Calculated properties

At the RPBE//rev-vdW-DF2 level, the conversion of surface-bound Al(CH3)2 and MoOCl4 into surface-bound Al(CH3)2Cl and MoOCl3 on Mo(321) (remark: this method puts whole depositions too far uphill) shows a surface reaction energy ΔE, each adsorbate in its own cell of -0.79 eV.

According to r2SCAN+rVV10//rev-vdW-DF2, SiH4(a) + F(a) → SiH3(a) + HF(a) on tetragonal WSi2(112) (Si-terminated) (remark: not checked against measurements) has a surface reaction energy ΔE, each adsorbate in its own cell of 0.95 eV.

According to rev-vdW-DF2, scission of chemisorbed Ru(PF3)4 into adsorbed Ru(PF3)3 and adsorbed PF3 on CsCl-type RuSi(110) with Ru/Si termination (remark: this method puts whole depositions too far uphill) has a surface reaction energy ΔE, each adsorbate in its own cell of -1.55 eV.

According to r2SCAN+rVV10//rev-vdW-DF2, the SiBr* ⟶ Br* + Si* dissociation on the Si-terminated (10-12) facet of TaSi2 (remark: not checked against measurements) has a surface reaction energy ΔE, each adsorbate in its own cell of -0.19 eV.

At the HSE06-D3(BJ)//r2SCAN+rVV10 level, the reaction [C2H3O2]* + Ru(acac)3 → acac* + [C2H3O2]Ru(acac)2 (Ru(acac)3 = tris(acetylacetonato)ruthenium) at a full inhibitor layer of acetic acid (bound by AcOH + OH* → C2H3O2* + H2O; 0.7 per nm²) on methylated amorphous SiO2 (a model of SiOCH), with 2.8 Si-CH3 and 1.4 OH per nm² (1.45 nm² cell) (remark: not checked against measurements; one patch of a glass that a learned potential made; the slab may have a lower form) shows a reaction energy including product desorption, relative to the separated reactants of 0.50 eV.

At the r2SCAN+rVV10//rev-vdW-DF2 level, surface decomposition of SiH3F* to SiH2F* + H* on the Si termination of NbSi2(10-12) (remark: not checked against measurements) shows a surface reaction energy ΔE, each adsorbate in its own cell of -0.41 eV.

At the r2SCAN+rVV10//rev-vdW-DF2 level, the dissociation of adsorbed HCHO into adsorbed CH2 and adsorbed O on the Si-terminated (021) surface of C49-TiSi2 (indexed with a < c < b) (remark: not checked against measurements; the surface itself rearranges) shows a surface reaction energy ΔE, each adsorbate in its own cell of -1.17 eV.

According to r2SCAN+rVV10//rev-vdW-DF2, SiH2OC(CH3)(CHC(CH3)(O))* → SiHOC(CH3)(CHC(CH3)(O))* + H* on Ni(111) (remark: not checked against measurements) has a surface reaction energy ΔE, each adsorbate in its own cell of -0.38 eV.

According to rev-vdW-DF2, the Co(CO)3(NO)* + O* → Co(CO)2(NO)* + CO2* step on the (0001) surface of Co (remark: this method puts whole depositions too far uphill; a ligand is bound by another atom than usual) has a surface reaction energy ΔE, each adsorbate in its own cell of 1.10 eV.

According to HSE06-D3(BJ)//r2SCAN+rVV10, the reaction O-[C5H13O2Si]* + MoCl5 → O-MoCl4* + [C5H13O2Si]Cl* at a full inhibitor layer of trimethoxy(propyl)silane (bound by Si(nPr)(OMe)3 + H* → SiC5H13O2* + CH4O; 2.0 per nm²), less one molecule per cell, on amorphous TiO2 film surface with an areal OH density of 4.1/nm² (1.46 nm² cell) (remark: not checked against measurements; one patch of a glass that a learned potential made) has a final-state energy with products adsorbed, relative to reactants at infinite separation of -1.50 eV.

According to RPBE//r2SCAN+rVV10, the ligand transfer F* + BCl3 → Cl* + BFCl2, which hands Cl to a top Al atom (originally bonded to 3 O and 3 F; already with 2 Cl in place of as many F) on fluorinated α-Al2O3(0001), with 15.3 F per nm² (1.37 nm² cell) (remark: not checked against measurements; a state may be metastable) has an E_rxn for the most stable form of the surface found, isolated reactants to isolated products of 1.05 eV.

At the RPBE//rev-vdW-DF2 level, the CH2CHCHO* + O* → CH2CHCO* + OH* step on the (111) surface of Rh (remark: not checked against measurements) shows a surface reaction energy ΔE, each adsorbate in its own cell of 0.03 eV.

At the r2SCAN+rVV10//rev-vdW-DF2 level, the dissociation of adsorbed RuO(OH) into adsorbed RuO2 and H on Ru(0001) (remark: this method puts whole depositions too far uphill) shows a surface reaction energy ΔE, each adsorbate in its own cell of -0.06 eV.

At the RPBE//rev-vdW-DF2 level, the dissociation of adsorbed SiF2CH3 into adsorbed CH3 and SiF2 on the Si-terminated CoSi2(111) surface (remark: not checked against measurements) shows a surface reaction energy ΔE, each adsorbate in its own cell of 0.23 eV.

At the RPBE//r2SCAN+rVV10 level, the etch step *PtCl2 + *Cl → PtCl3(g) (the Pt is an adatom, and takes Cl from the terrace) on Pt(111) + 3.7 Cl nm⁻² (terrace) (1.07 nm² cell) (remark: not checked against measurements; its electronic state is in doubt; the open-shell product is less sure) shows an overall reaction energy to the desorbed products of 1.70 eV, a desorption energy of the product molecule of 2.15 eV and a desorption energy of the gaseous product from its lowest adsorbed form found of 2.23 eV.

According to r2SCAN+rVV10, the reaction N-H* + Ru(cymene)(chd) → N-Ru(cymene)(chd·H)* (Ru(cymene)(chd) = (1,3-cyclohexadiene)(p-cymene)ruthenium) at a full inhibitor layer of acetylacetone (enol) (bound by Hacac + NH2* → C5H7O2* + NH3; 3.4 per nm²), less one molecule per cell, on amorphous Si3N4 with 4.3 NH2 and 4.3 NH per nm² (1.16 nm² cell) (remark: not checked against measurements; a spectator ligand has slipped on or left its metal; its edge-sharing tetrahedra may be unusually reactive; one patch of a glass that a learned potential made; other bonds change too; the slab has a lower form) has a final-state energy with products adsorbed, relative to reactants at infinite separation of 0.76 eV.

At the RPBE//rev-vdW-DF2 level, the reaction AlH2(Cp)* → AlH(Cp)* + H* on Al/Ni-terminated NiAl(110) (remark: this method puts whole depositions too far uphill) shows a surface reaction energy ΔE, each adsorbate in its own cell of -0.04 eV.

According to r2SCAN+rVV10//rev-vdW-DF2, surface decomposition of AlH3F* to AlH3* + F* on the Al termination of RuAl(100) (remark: this method puts whole depositions too far uphill) has a surface reaction energy ΔE, each adsorbate in its own cell of 0.72 eV.

At the r2SCAN+rVV10//rev-vdW-DF2 level, the surface reaction AlHCl_ads → AlH_ads + Cl_ads on CoAl(110), Al/Co termination (remark: this method puts whole depositions too far uphill; the slab's lower magnetic state isn't used) shows a surface reaction energy ΔE, each adsorbate in its own cell of 0.64 eV.

At the RPBE//rev-vdW-DF2 level, the bond-breaking step Al(N(CH3)2)F2_ads → Al(N(CH3)2)F_ads + F_ads on the Al/Ir-terminated IrAl(110) slab (remark: this method puts whole depositions too far uphill) shows a surface reaction energy ΔE, each adsorbate in its own cell of 0.59 eV.

At the optB88-vdW//r2SCAN+rVV10 level, the reaction Hf(NMe2)4 → C8H23HfN4* + H* (by C-H scission; Hf(NMe2)4 = tetrakis(dimethylamido)hafnium) at a full inhibitor layer of ethanol (bound by EtOH → C2H5O* + ½ H2; 6.7 per nm²) on bare W(110) (1.48 nm² cell) (remark: not checked against measurements; a product has no bond to the surface, and might desorb; its electronic state is in doubt; the inhibitors move aside, over an unknown barrier) shows a final-state energy with products adsorbed, relative to reactants at infinite separation of 0.28 eV.

At the PBE0-D3(BJ) on r2SCAN+rVV10 geometries level, the reaction B-N + HF → B-F + H-N of one molecule with one B-N bond in amorphous SiBCN with 8% H (modelled as Si28B24N54C8H10) (lowest found in a search over such bonds) (remark: the same calculation in r2SCAN+rVV10 missed its lab check on reaction energies; the glass is a bond-switching model; this glass's gap and easiest reactions may be those of defects; the attacked bond doesn't fully break) shows a Δ_rE relative to the infinitely separated molecule and glass, negative if exoergic of -2.69 eV.

According to optB88-vdW//r2SCAN+rVV10, the reaction Ru(acac)2(CO)2 → Ru(acac)(CO)2* + acac* (Ru(acac)2(CO)2 = bis(acetylacetonato)dicarbonylruthenium) on amorphous WO3 surface bearing 4.1 OH groups per square nanometer, a model of the native oxide on W metal (1.46 nm² cell) (remark: not checked against measurements; one patch of a glass that a learned potential made) has a final-state energy with products adsorbed, relative to reactants at infinite separation of -0.35 eV.

At the HSE06-D3(BJ)//r2SCAN+rVV10 level, the reaction O-H* + Ti(NMe2)4 → O-Ti(NMe2)3* + HNMe2 (first ligand exchange) on OH-covered a-InGaZnO4 with 6.9 OH nm⁻² (1.16 nm² cell) (remark: not checked against measurements; one patch of a glass that a learned potential made; other bonds change too) shows an E_rxn (separated products vs. separated reactants) of -2.23 eV, a pre-desorption reaction energy, from separated reactants to adsorbed products of -2.68 eV and a desorption energy E_des (gaseous product) of 0.45 eV.

At the rev-vdW-DF2//r2SCAN+rVV10 level, the reaction [C4H9O3P]H* + Hf(NEtMe)4 → [C4H9O3P]Hf(NEtMe)3* + HNEtMe (Hf(NEtMe)4 = tetrakis(ethylmethylamido)hafnium) at a full inhibitor layer of butylphosphonic acid (bound by BuPO3H2 → PC4H10O3* + ½ H2; 5.4 per nm²), less one molecule per cell, on bare Cu(111) (1.48 nm² cell) (remark: not checked against measurements; a chelated product may be lower; a product has no bond to the surface, and might desorb; the reference layer relaxed to a lower form) shows a final-state energy with products adsorbed, relative to reactants at infinite separation of -0.01 eV.

At the rev-vdW-DF2 level, the reaction B2* → 2 B* on Al-terminated θ-CuAl2(001) (remark: not checked against measurements) shows a surface reaction energy ΔE, each adsorbate in its own cell of 0.14 eV.

According to optB88-vdW//rev-vdW-DF2, the surface reaction SiHF2* → SiHF* + F* on the Si-terminated MnP-type RhSi(011) surface (axes b < a < c) (remark: not checked against measurements) has a surface reaction energy ΔE, each adsorbate in its own cell of -0.20 eV.

According to r2SCAN+rVV10//rev-vdW-DF2, the formation of Ti(CH3CH(CH2)CH3)(CH3)Cl2* and Al(CH3CH(CH2)CH3)2Cl* from Ti(CH3)Cl2* and Al(CH3CH(CH2)CH3)3Cl* on the Al-terminated (110) facet of Al3Ti (remark: this method puts whole depositions too far uphill; may include the slab's own magnetism) has a surface reaction energy ΔE, each adsorbate in its own cell of -0.61 eV.

According to r2SCAN+rVV10//rev-vdW-DF2, surface decomposition of CH3CHC* to CH2CHC* + H* on the Si termination of NiSi2(111) (remark: not checked against measurements) has a surface reaction energy ΔE, each adsorbate in its own cell of -0.14 eV.

According to rev-vdW-DF2//r2SCAN+rVV10, the reaction [C4H4N]* + HfCl4 → Cl* + [C4H4N]HfCl3 at a full inhibitor layer of pyrrole (bound by pyrrole + OH* → C4H4N* + H2O; 3.3 per nm²) on amorphous HfO2 with 6.7 OH per nm² (1.19 nm² cell) (remark: not checked against measurements; in the adsorbed product the ligand only bridges to the surface; one patch of a glass that a learned potential made; other bonds change too) has a final-state energy with products adsorbed, relative to reactants at infinite separation of -0.76 eV.

At the r2SCAN+rVV10//rev-vdW-DF2 level, the reaction MoO(NH)(OH)* → MoO(H2O)N* on Mo/N-terminated β-Mo2N(001) (remark: this method puts whole depositions too far uphill) shows a surface reaction energy ΔE, each adsorbate in its own cell of 1.08 eV.

According to HSE06-D3(BJ)//r2SCAN+rVV10, the reaction Ge-H* + BCl3 → Ge-Cl* + BHCl2 on Ge(100) (2×1) reconstructed surface with every dimer atom capped by one H (1.28 nm² cell) (remark: not checked against measurements) has a final-state energy with products adsorbed, relative to reactants at infinite separation of -0.51 eV, a reaction energy including product desorption, relative to the separated reactants of -0.13 eV and a desorption energy E_des of the gas-phase product of 0.38 eV.